First-principles data

O vacancy with added 2 F near the interface of SiO2 on the polar faces of 4H-SiC, 2.6 Å into a-SiO2 from interface 1, SiO2/4H-SiC(0001) (Si face); r²SCAN (remark: one site in one model; not checked against measurements); binding energy (positive if bound) relative to 2 separate atoms of interstitial F 3.2 Å into the amorphous SiO2 (Fermi level at the VBM of 4H-SiC): 7.92 eV; binding energy (positive if bound) relative to 2 separate atoms of interstitial F 3.2 Å into the amorphous SiO2 (Fermi level at mid-gap of 4H-SiC): 5.80 eV; binding energy (positive if bound) relative to 2 separate atoms of interstitial F 3.2 Å into the amorphous SiO2 (Fermi level at the CBM of 4H-SiC): 3.20 eV